Simulation summary

| Formula | Space group | System | Functional | Theoretical HOMO-LUMO gap [eV] |
|---|---|---|---|---|
| ordered Ga<sub>0.25</sub>Al<sub>0.75</sub>Sb | P3m1 | point defect Si<sub>Ga</sub>, on 1 of 4 sublattice sites | PBEsol+D3(BJ) | 0.000 |